First-principles data

One NO molecule in SiO<sub>2</sub> glass was studied in r2SCAN+rVV10 (remark: not checked against measurements; a learned potential made the glass; the search can miss sites where the gas takes an electron or reacts), where its solution energy at the lowest site (from the free gas, negative if bound, median over 5 cells) equals -0.35 eV and its solution energy at the lowest site with zero-point energy (from the free gas, negative if bound, median over 5 cells) equals -0.32 eV.

One HCl molecule in porous OSG low-k dielectric (SiCOH) with Si:CH3 = 3:2 (represented by Si<sub>27</sub>C<sub>18</sub>O<sub>45</sub>H<sub>54</sub>) was studied in r2SCAN on r2SCAN+rVV10 geometries (remark: not checked against measurements; the glass is a bond-switching model), where its solution energy at the lowest site (from the free gas, negative if bound, median over 5 cells) equals -0.27 eV.